First-principles data

At the DFT-HSE06 level, Sr$_2$Hf$_2$S$_7$ (#12) shows a calculated minimum direct band gap of 0.88 eV.

At the DFT-r2SCAN level, BaGeO$_2$(SO$_4$) (#4) shows a net magnetic moment μ of 0.00 μB per atom.